| Compound | Case | Theory | Remark | Transition-state energy relative to the separated reactants [eV] | Inhibitor-induced shift in transition-state energy (inhibited minus uninhibited surface, each at its best site) [eV] |
|---|---|---|---|---|---|
| bare Mo(110) | reaction HfCl4 → HfCl3* + Cl* at a full inhibitor layer of butylphosphonic acid (bound by BuPO3H2 → PC4H10O3* + ½ H2; 5.9 per nm²), 1.54 nm² cell | r²SCAN+rVV10 | not checked against measurements; a higher saddle may lie on the way; an inhibitor lifts off the surface, over an unknown barrier; includes a rearrangement of the surface; the inhibitors move aside, over an unknown barrier; the top may be a constrained point on the way into the layer | 1.04 | 4.23 |